Computed values

According to HISS, V_Hf-W_Hf in monoclinic hafnium dioxide (space group P21/c) (overall spin moment 0 μB when the defect charge is 0, 1 μB when it is -1) (remark: one charge is never the lowest (negative U); the carrier changes its orbital on the way; one vibration describes it poorly; from an extrapolated curve; such barriers missed their lab check, and real ones can be far lower) has a classical electron trapping barrier from configuration-coordinate potential energy curves, defect charge 0 before capture of 0.04 eV and a ΔEb for e⁻ capture (Marcus), initial charge state 0 of 0.12 eV. According to rev-vdW-DF2//r2SCAN+rVV10, the reaction O-H* + O-SiF3* → (O)2SiF2* + HF (later ligand exchange; following O-H* + SiF4 → O-SiF3* + HF; the grafted Si is bonded to one O of the surface) on OH-terminated amorphous SiO2 (4.1 OH/nm²) (1.45 nm² slab cell) (remark: not checked against measurements; one patch of a glass that a learned potential made) has a reaction energy to the separated products of 0.74 eV, a pre-desorption reaction energy (to adsorbed products) of 0.41 eV and a desorption energy of the gas-phase product of 0.33 eV. At the r²SCAN level, an O atom (bonded to 1 In, 1 Ga and 1 Zn; 3.74 Å from the defect) at an O vacancy with one H 3.2 Å away (charge -1; as H on metal; the missing O was bonded to 2 In, 1 Ga and 1 Zn; the metals nearest to the vacant site are Ga at 1.5 Å, In at 1.9 Å, In at 2.1 Å, Ga at 3.7 Å and In at 3.8 Å) in amorphous phase of In-Ga-Zn-O with 4:1:1 cation stoichiometry (remark: such values missed their lab check; a learned potential made the glass; it may ionize in a larger cell; metals trap two of the electrons, and in HSE06 such forms are almost never as stable as charge +1; includes a lasting rearrangement of the glass) shows a ¹⁷O C_Q of 3.33 MHz and an EFG asymmetry parameter η of 0.39. At the transition-state theory on rev-vdW-DF2 level, a single adsorbed Na atom on θ-TaN(0001) bearing a full NH layer at the next N positions (remark: the same calculation in r2SCAN+rVV10 missed its lab check on barriers; an idealized termination) shows a hopping rate per path in the easiest direction at 25 °C of 1.1e+08 s⁻¹, a hopping rate per path in the easiest direction at 100 °C of 9.8e+08 s⁻¹, a hopping rate per path in the easiest direction at 250 °C of 1.2e+10 s⁻¹ and a hopping rate per path in the easiest direction at 400 °C of 4.5e+10 s⁻¹. According to r2SCAN ΔSCF on r2SCAN+rVV10 geometries, a C atom (bonded to 3 H and N; one of 6 alike) of intact adsorbed HfCp(NMe2)3 on adsorbate-free Pt (111) facet (0.94 nm⁻² coverage) (remark: not checked against measurements) has a C 1s CLS (ref.: C bonded to 3 H and N in HfCp(NMe2)3 gas, WF of adsorbate-free surface added) of 0.23 eV, an initial-state part of the C 1s shift (relative to C bonded to 3 H and N in gaseous HfCp(NMe2)3, after adding the adsorbate-free surface's work function) of 2.53 eV and a final-state (screening) part of the C 1s shift (relative to C bonded to 3 H and N in gaseous HfCp(NMe2)3, after adding the adsorbate-free surface's work function) of -2.30 eV. According to harmonic transition-state theory on RPBE//rev-vdW-DF2, HN(CH3)2* → CH3NHCH2* + H* on Co/Si-terminated CoSi2(110) has a log10 k_fwd (s⁻¹) at 200 °C of 1.4, a log10 k_fwd (s⁻¹) at 300 °C of 3.3, a log10 k_fwd (s⁻¹) at 400 °C of 4.6, a common logarithm of the rate constant of the back reaction in s⁻¹ per site, at 300 °C and unit coverages of 4.7 and a log10 of the probability of reaction per surface impingement from the gas at 300 °C of -10.3. According to DD-r2SCAN + one-dimensional multiphonon theory with HSE06 coupling, C_O in rutile stannic oxide (overall spin moment 1 μB when the defect charge is +3, 0 μB when it is +2) (remark: it has rearranged away from the named sites; the same atoms are lower as another defect; the carrier changes its orbital on the way; one vibration describes it poorly; from an extrapolated curve; other routes probably dominate; such values missed their lab check badly, and real capture can be far faster) has a direct multiphonon-emission cross section for conduction-band electron capture at 300 K, q = +3 of 3.8e-15 cm². At the r2SCAN-D4/SMD//B3LYP-D4 level, Si-N bond breaking by H3PO4(aq) in SiCN modeled as a Si(OH)3-N(CH3)SiH3 cluster (with 3 extra explicit water molecules and 1 M etchant, via an associative route) (remark: this method missed its lab check; a structure keeps a stray imaginary mode) shows a Gibbs free energy change ΔG on going from the separated reactants to the second TS (Si–N scission) at 25 °C of 5.9 kJ/mol. At the r2SCAN+rVV10//rev-vdW-DF2 level, AlI3(ad) → AlI2(ad) + I(ad) on Al/Ir-terminated IrAl(110) precovered with 15.6 × 10¹⁴ Ir atoms/cm² (simulation cell of 1.02 nm² in the surface plane) (remark: the same calculation in rev-vdW-DF2 missed its lab check on clean surfaces' barriers) shows a transition-state energy relative to the gas-phase reactant of -3.85 eV. According to HSE06 ΔSCF, a Si atom (bonded to 4 O at 1.59 to 1.67 Å; 2.3 Å from the defect's centre; 0.9 Å into the amorphous SiO2 from the interface) at interstitial H (charge +1; 1.7 Å into the amorphous SiO2 from the interface) in a stack of m-HfO2(001) on a-SiO2 (remark: atoms' shifts narrowly missed their lab check; one small model of the interface; the frozen core made Si's shifts 12% too large in test molecules) has a Si 2p core-level shift relative to the same atom in the defect-free structure of 1.17 eV. According to HSE06 on r2SCAN geometries, an O atom (bonded to 2 Ga and 2 Zn at 1.83 to 2.35 Å) in amorphous Ga-Zn-O with Ga:Zn = 1:1 (melt-quench model no. 8, without defects) (remark: such values missed their lab check; a learned potential made the glass) has a ¹⁷O C_Q of -2.87 MHz. According to HSE06 on r2SCAN geometries, an O atom (neighbours Ga at 1.93 Å (which has 4 O), Zn at 2.02 Å (4 O), Zn at 2.02 Å (4 O), In at 2.11 Å (4 O); 3.98 Å from the defect) at an O vacancy (charge 0; the missing O was bonded to 1 In, 2 Ga and 1 Zn; nearest metals In at 1.6 Å, Ga at 2.0 Å, Zn at 2.1 Å, Ga at 2.2 Å and Zn at 3.6 Å) in amorphous phase of In-Ga-Zn-O with 1:3:2 cation stoichiometry (remark: such values missed their lab check; a learned potential made the glass) has a ¹⁷O C_Q of -1.88 MHz and an EFG asymmetry parameter η of 0.45. At the r2SCAN+rVV10 level, Mn2 cluster adsorbed on clean GaAs(110) (most stable configuration found, no reaction with the surface) (remark: this method missed its lab check; an atom lies within the surface; the heaped form may be barely stable, or a saddle) shows a binding energy per atom relative to isolated adatoms (positive = bound) of 0.10 eV, an energy cost of splitting off one atom as an isolated adatom of 0.19 eV and an Eb/n relative to isolated gas-phase atoms (positive = bound) of 2.43 eV. At the r²SCAN level, P_Si-C_Si in 4H-carborundum (polytype 4H, defect charge -1, Si position with 4-fold C coordination at 1.88-1.89 Å) shows a net Bader charge of one carbon atom located 1.5 Å from the centre of the defect of -2.46 e, a net Bader charge of one carbon atom located 1.9 Å from the centre of the defect of -0.29 e, an avg. Bader charge (2 C sites, 2.1 Å from defect center) of -2.06 e, an avg. Bader charge (2 C sites, 2.5 Å from defect center) of -2.49 e, an avg. Bader charge (2 Si sites, 2.8 Å from defect center) of 2.75 e and a net Bader charge of one carbon atom located 2.9 Å from the centre of the defect of -2.05 e. According to r2SCAN+rVV10 with HSE06 band edges, Si_Bi in tellurobismuthite (bismuth(III) telluride) (remark: this method missed its lab check) has a most positive thermodynamically stable charge state of 1 e and a lowest stable charge state of -1 e. According to r²SCAN, H_i-F_O in alpha-aluminium oxide (space group R-3c) (spin state with total moment 1 μB for defect charge +3 and 0 μB for defect charge +2, metastable form of the defect at charge +3) (remark: the pair isn't bound at some charges; one charge would lose its carrier to a band; this method missed its lab check) has an E(3+/2+) - E_VBM of -0.49 eV and an E_CBM - E(3+/2+) of 7.64 eV. According to r2SCAN+rVV10, the reaction 1/2 S2(g) → S(surface) on initially bare Si(100), with buckled dimers (p(2×2)), after adsorbing 1.7 S per nm² (1.18 nm² cell) (remark: this method missed its lab check on metals) has a cumulative average reaction energy up to this coverage, starting from zero of -2.55 eV and a coverage-averaged reaction energy, 0.8 nm⁻² → this coverage of -2.54 eV. According to RPBE//rev-vdW-DF2, Si2Cl6* → SiCl2SiCl3* + Cl* on F-precovered, Si-terminated Mo3Si(110) (14.8 F/nm²) (simulation cell of 1.35 nm² in the surface plane) (remark: the layer has a lower arrangement that the search missed; the surface itself rearranges; counts from the reactant's rearranged layer; the top may be too high, as its layer is in a higher form than the reactant's; may include a further rebuilding of the surface; a lower path may have been missed) has a transition-state energy relative to the gas-phase reactant of 4.33 eV. According to r²SCAN, Si on La's site in hexagonal La2O3 (space group P-3m1) (net spin 0 μB at charge +1 and 1 μB at charge 0) (remark: one charge is never the lowest (negative U); depends on the cell's size) has a ΔQ (+1/0) of 2.91 amu^½ Å and a largest atom displacement on changing charge state, +1/0 of 0.16 Å. According to PBEsol on rescaled r2SCAN geometries, P trapped at a vacancy of Ir in tetragonal IrO2 (iridium dioxide) (space group P42/mnm) (nearest neighbors of P: 6 O) (remark: not checked against measurements) has an Eb of interstitial P to the vacancy (no ZPE, Eb > 0 for attraction) of 7.41 eV and a P–vacancy binding energy (relative to interstitial P, positive for attraction, with r2SCAN ZPE correction) of 7.46 eV. According to HSE, a Si dangling-bond site backed by three N and substituted with B, near the interface of Si3N4 on the polar orientations of Al0.25Ga0.75N (1.0 Å deep in a-Si3N4 on N-face Al0.25Ga0.75N (000-1), interface 2) (remark: one site in one model; shallow levels aren't counted) has an equilibrium defect charge state across the full band gap of Al0.25Ga0.75N of 0.00 e. According to r²SCAN, Sn migration by the interstitial mechanism in NbB2 (space group P6/mmm) has a m_Sn at the TS of 0 μ_B, a relaxation volume ΔV_rel at the transition state of 36.3 Å3, a shortest Sn-B interatomic distance at the saddle point of 2.37 Å and a shortest Sn-Nb interatomic distance at the saddle point of 2.59 Å. At the r²SCAN level, Cr migration by the interstitial mechanism in Si2N2O (space group Cmc21) (path: the lowest for long-range travel along one line, charge +2) (remark: not checked against measurements) shows an activation barrier for hopping of 0.30 eV. At the HSE level, Cu on Ce's site in ceria (CeO2) (space group Fm-3m) (remark: a lower state may be missing; this method missed its lab check on levels) shows a zero-phonon transition energy for electron capture by the q = -1 defect of 1.86 eV, a Franck–Condon shift for electron capture at charge -1 of 1.12 eV, a mean energy of the phonons coupled to electron capture by a center of charge -1 of 69 meV, a lower-bound estimate of the Huang–Rhys parameter S for electron trapping in charge state -1 of 16.1, a classical electron capture barrier for charge state -1 of 0.12 eV and a vertical emission energy for radiative electron capture by the -1 state of 0.74 eV. According to r2SCAN on HSE06 geometries, Na_Zn-N_O in ZnO (zinc(II) oxide) (charge -1, spin 1/2, about C3v symmetry, nucleus: N with 3 Zn at 1.93 Å and 1 Na at 2.30 Å, part of the defect and with the most spin) (remark: in a test radical the isotropic part was over 25% off the all-electron value) has a ¹⁴N Fermi contact hyperfine constant of 55.8 MHz and a ¹⁴N anisotropic hyperfine constant b (A∥ = a + 2b) of 37.9 MHz. According to HSE06 on r2SCAN geometries, an O atom (bonded to 1 In and 3 Zn; to 1 In and 2 Zn without the defect; 2.72 Å from the defect) at an O vacancy (charge 0; the missing O was bonded to 4 Zn; nearest metals Zn at 1.2 Å, Zn at 1.5 Å, Zn at 2.6 Å, Zn at 3.0 Å and Zn at 3.0 Å) in amorphous In-Zn-O with In:Zn = 1:3 (remark: such values missed their lab check; a learned potential made the glass; it may ionize in a larger cell; includes a lasting rearrangement of the glass) has a ¹⁷O C_Q of 1.92 MHz. According to optB88-vdW//rev-vdW-DF2, CH3CH2OH* → CH3CHOH* + H* on Ru(0001) with 0.6 p-cymene molecules per nm² preadsorbed (1.59 nm² cell, cymene: p-cymene) (remark: not checked against measurements) has a reaction energy for separately adsorbed reactants and products of -0.06 eV. At the HSE06 ΔSCF level, a Hf atom (bonded to 1 H at 1.96 Å and 6 O at 1.97 to 2.80 Å; bonded to the added H; 1.3 Å into the orthorhombic Hf0.5Zr0.5O2 from the interface) at an O vacancy with added 2 H (charge 0; 0.3 Å into the amorphous SiO2 from the interface) in a stack of orthorhombic Hf0.5Zr0.5O2(100)/amorphous SiO2 stack (remark: atoms' shifts narrowly missed their lab check; one small model of the interface; the alloy is an ordered stand-in; atoms move off their sites; the frozen core made Hf's shifts 21% too large in test molecules) shows a Hf 4f core-level shift vs. the average line in pristine orthorhombic Hf0.5Zr0.5O2 of -0.29 eV. According to rev-vdW-DF2, an ordered monolayer of the thiol C6HF5S (R-SH → RS* + ½ H2, R = pentafluorophenyl) on Ir(111) (clean surface) (3.14 molecules/nm², 2 per cell) (remark: this kind of calculation missed its lab check; such tilts were far too large; a ring has leant over, and binds through its carbons) has a mean θ_tilt (tail axis to surface normal) of 44 degrees. According to ωB97M-V/SMD//B3LYP-D4, the aqueous cleavage of the Si-C bond of Si(CH3)(OH)2-CH3 (a cluster model of a low-k organosilicate) by acid hydrolysis with H3O⁺ (3 further explicit waters, etchant at 1 mol/L, dissociative path) (remark: this method missed its lab check; probably too high, as the hydronium must stay beside the bond) has a ΔG(separated reactants → reactant complex) at 25 °C of 29.6 kJ/mol, a Gibbs energy of the first transition state relative to the separated reactants (Si-C breaks and H transfer, 25 °C) of 161.9 kJ/mol, a relative Gibbs free energy of the intermediate at 25 °C (bond broken and not replaced, separated reactants = 0) of 108.4 kJ/mol and a ΔG of the product complex vs. separated reactants (25 °C) of -52.4 kJ/mol. According to transition-state theory on r2SCAN+rVV10, the reaction Si-C + H2S → Si-SH + H-C of one molecule with one Si-C bond in amorphous organosilicate dielectric (SiCOH) with a CH2 bridge fraction of 0.25 (model composition Si32C16O48H32) (scissile bond of 1.85 Å chosen to give a low-energy transition structure, attacked Si center bearing 2 O and 2 C, departing C bearing 2 H and 2 Si, angled 106°, 111° and 114° from that bond) (remark: not checked against measurements; the glass is a bond-switching model; may be several orders of magnitude too high; no tunnelling or back reaction) has a log₁₀ k (k in s⁻¹, from the reactant complex, 25 °C) of -27.2 and a log10(r/s⁻¹) for the per-bond rate r at 25 °C and an equilibrium gas pressure of 1 bar of -27.2. According to rev-vdW-DF2//r2SCAN+rVV10, the reaction YBr* + F* + SiBr4(g) → YBr2* + SiFBr3(g) at a top Y atom (originally bonded to 8 F) on YF3(010) facet (lateral cell area of 1.66 nm²) (remark: not checked against measurements) has a reaction energy for uptake of the ligand of -0.34 eV.